Task: estimate the r2SCAN meta-GGA result for the O_i–C_i pair in 4H-SiC (space group P63mc) (4H polytype, charge -1, Cs symmetry, local vibrational mode: the 4th highest of 5 found about its light atoms, mostly of atoms other than the defect's C and O, in a phonon gap) (remark: its lab check passed, but had no case like this).
Answer: isotope shift of the harmonic wavenumber (¹³C in place of ¹²C at the defect's C) -1.5 cm-1 and isotope shift of the harmonic wavenumber (¹⁸O in place of ¹⁶O at the defect's O) -1.1 cm-1

Q: What does harmonic transition-state theory on rev-vdW-DF2 give for CH3CH2I* → C2H5* + I* on Ru(0001) with 4.9 × 10¹⁴ I atoms/cm² present beforehand (1.02 nm² surface supercell) (remark: this method missed its lab check on clean surfaces' barriers; further bonds break past the saddle)?
A: The log10 of the forward rate constant in s⁻¹ (200 °C) is 10.9, the log10 of the forward rate constant in s⁻¹ (300 °C) is 11.2, the log10 of the forward rate constant in s⁻¹ (400 °C) is 11.4 and the log10 of the backward rate constant in s⁻¹ (300 °C, per site at unit coverages) is 6.3.